At the DFT-PBE level, Bi2TiAlO6 (Amm2) shows an average DOS within approximately ±0.2 eV of the Fermi level of 0.366 states/eV per atom, a degree of spin polarisation around E_F of 41.48 % and a largest atomic spin magnetic moment of 0.314 Bohr magnetons.

According to DFT-PBE, Au4CoIn2Sn (Pmm2, no. 25) has a formation energy from the elements of 0.1 eV atom⁻¹.

At the DFT-PBE level, Ge3Si13 (Cm, no. 8) (uniaxially strained by -1% along [100]) shows a computed smallest direct gap of 0.580 eV.

According to DFT-PBE, Hf2WSiC4 (P3m1, no. 156) (at p = 4 GPa) has an average DOS within approximately ±0.2 eV of the Fermi level of 0.408 states/eV per atom.

At the DFT-PBEsol level, Pb3Nb2SnO9 (Pm, no. 6) (remark: doubtful) shows a m_h* (harmonic average over directions) of 1.823 m0.

According to PET-OMat-S (machine-learned potential), Cr2P (I4_1/amd, no. 141) (remark: without LO-TO splitting) has an ω_max(Γ) of 349 cm^-1.

At the MACE-MPA-0+D3(BJ) (machine-learned potential) level, Sr2HfSnO6 (P4/m, no. 83) shows a lowest ω_opt(Γ) (< 0 if imaginary) of 59.87 cm^-1.

According to DFT-PBEsol, AlAs (+4.5% shear deformation between [110] and [001]) has a static relative permittivity of 12. In the lab, unstrained AlAs (zincblende, F-43m) shows a static permittivity of 10.